Formula	Symmetry	System	Functional	Result	measured
beryllium sulfide	P-3m1, no. 164	-	r2SCAN+D3(BJ)	cell length a 3.458 Å; lattice parameter c 6.018 Å; ρ 2.188 g/cm^3; average nearest-neighbor distance ⟨dNN⟩ 2.081 Å	BeS (cubic, F-43m): density = 2.36 g/cm³ (298 K)
Sr2GeO4	I4/mmm	-	HSE06	cell length a 3.836 Å; lattice parameter c 12.34 Å; ρ 5.703 g/cm^3; average nearest-neighbor distance ⟨dNN⟩ 2.073 Å	-
Zr2CoNi intermetallic	P21/m, no. 11	ε_biax = -0.5% in the (001) plane	r2SCAN	cell length a 5.200 Å; cell length b 4.013 Å; lattice parameter c 6.517 Å; ρ 7.689 g/cm^3; average nearest-neighbor distance ⟨dNN⟩ 2.620 Å; smallest first-neighbour distance of cobalt 2.609 Å	-
Nb4InC2Se	P-6m2	-	r2SCAN	cell length a 3.276 Å; lattice parameter c 13.17 Å; ρ 7.995 g/cm^3; average nearest-neighbor distance ⟨dNN⟩ 2.369 Å	-
ScZnAlO4 (scandium zinc aluminum oxide)	R3m, no. 160	ε_[0001] = -1.2%, uniaxial	r2SCAN	cell length a 3.234 Å; lattice parameter c 25.01 Å; ρ 4.428 g/cm^3; average nearest-neighbor distance ⟨dNN⟩ 1.919 Å; smallest first-neighbour distance of oxygen 1.849 Å; longest O–neighbour distance in the first coordination sphere 2.133 Å	-
sphalerite zinc telluride	-	ε_[111] = -1.6%, uniaxial	r2SCAN	cell length a 6.097 Å; ρ 5.658 g/cm^3; average nearest-neighbor distance ⟨dNN⟩ 2.629 Å; smallest first-neighbour distance of tellurium 2.629 Å; longest Te–neighbour distance in the first coordination sphere 2.644 Å; average lateral strain 0.371 %	unstrained ZnTe (F-43m): density = 5.65 g/cm³; unstrained ZnTe (sphalerite, F-43m): a = 6.102 Å (298 K)
HfTa3Si2 (hafnium tantalum silicide)	Fmm2, no. 42	-	r2SCAN	cell length a 5.089 Å; cell length b 8.888 Å; lattice parameter c 8.767 Å; ρ 13.02 g/cm^3; average nearest-neighbor distance ⟨dNN⟩ 2.623 Å; Hf–neighbour distance averaged over the 15 closest atoms 3.049 Å	-
AgAuAl2O4	P-6m2	at 5 GPa	r2SCAN	cell length a 2.861 Å; lattice parameter c 12.17 Å; ρ 8.139 g/cm^3; average nearest-neighbor distance ⟨dNN⟩ 1.951 Å; smallest first-neighbour distance of aluminum 1.902 Å; longest Al–neighbour distance in the first coordination sphere 1.906 Å	-
HfSn2Se6 (hafnium tin selenide)	R-3, no. 148	at 2 GPa	r2SCAN+D3(BJ)	cell length a 6.550 Å; lattice parameter c 18.02 Å; ρ 6.619 g/cm^3; average nearest-neighbor distance ⟨dNN⟩ 2.685 Å; ⟨dNN⟩ (Se site, 3-fold coordination) 2.690 Å	-
YTeBr	Pmmn, no. 59	ε_biax = +2% in the (001) plane	HSE06+D3	cell length a 4.306 Å; cell length b 6.200 Å; lattice parameter c 8.182 Å; ρ 4.506 g/cm^3; average nearest-neighbor distance ⟨dNN⟩ 2.907 Å; smallest first-neighbour distance of yttrium 2.821 Å	-
Ir5RhSi4 (iridium rhodium silicide)	C2/m, no. 12	ε_biax = +2.4% in the (001) plane	r2SCAN	cell length a 12.62 Å; cell length b 4.083 Å; lattice parameter c 6.849 Å; ρ 13.43 g/cm^3; average nearest-neighbor distance ⟨dNN⟩ 2.417 Å; smallest first-neighbour distance of iridium 2.386 Å	-
In2AlNAs2	I-4m2, no. 119	-	r2SCAN	cell length a 3.959 Å; lattice parameter c 16.66 Å; ρ 5.348 g/cm^3; average nearest-neighbor distance ⟨dNN⟩ 2.344 Å	-